Computed values

Calculations on the aqueous cleavage of the Ge-S bond of Ge(OH)3-SGeH3 (a cluster model of sulfur-passivated germanium) by acid hydrolysis with H3O⁺ (3 additional explicit H₂O, etchant at 1 mol L⁻¹, associative reaction path) with LC-ωPBE-D3(BJ)/SMD//B3LYP-D4 (remark: this method missed its lab check; probably too high, as the hydronium must stay beside the bond) yield a Gibbs energy of the reactant complex relative to the separated reactants (25 °C) of 27.4 kJ/mol, a Gibbs energy of the first transition state relative to the separated reactants (Ge-O forms and 2 H transfers, 25 °C) of 105.4 kJ/mol, a Gibbs energy of the intermediate relative to the separated reactants (adduct, 25 °C) of 90.1 kJ/mol, a Gibbs energy of the second transition state relative to the separated reactants (Ge-S breaks and H transfer, 25 °C) of 91.0 kJ/mol and a Gibbs energy of the product complex relative to the separated reactants (25 °C) of 56.3 kJ/mol.
With r2SCAN+rVV10, we obtain for the band of the skeletal bend at Mo bonded to three N and O (mixed with the skeletal bend at C bonded to three C and N; the lower in wavenumber of 2 such; 2 modes per cell) at the reacting site after the step O-H* + Mo(NtBu)2(NMe2)2 → O-Mo(NtBu)2(NMe2)* + HNMe2 on α-cristobalite SiO2(101) with 4.9 single silanols per nm² (1.6 nm² cell) (remark: such values missed their lab check in r2SCAN+rVV10; the product may have lower forms; less sure, as it couples to atoms that were held) a harmonic wavenumber (intensity-weighted mean) of 527 cm-1 and a harmonic wavenumber with D in place of H of 489 cm-1.
With r2SCAN ΔSCF on r2SCAN+rVV10 geometries, we obtain for a surface O atom (bonded to W of the adsorbate; 2.8 Å above the adsorbate-free surface's top heavy atom) beside reacted WF6 (split into F5OW (with O from the slab, on Hf) and F (on Hf)) on clean (001)-oriented monoclinic HfO₂ surface (surface coverage 0.95 nm⁻²) (remark: its lab check passed, but had no case like this; the surface is metastable, as it has a lower form; other products may be lower) an initial-state part of the O 1s shift (relative to the substrate's own line) of 2.02 eV.
With ωB97M-V/SMD//B3LYP-D4, we obtain for the third intermediate in the aqueous cleavage of the Si-O bond of Si(OH)2-O in the ring Si(OH)2O(Si(OH)2O)3 (a cluster model of SiO2) by HF (3 further explicit waters, etchant at 1 mol/L, associative path; at this point: adduct) a Si-O Wiberg bond order (bond to the leaving group) of 0.31, an intrinsic atomic orbital charge on the central Si of 1.94 e, an intrinsic atomic orbital charge on the leaving O of -0.86 e and a Si-F Wiberg bond order (new bond) of 0.54.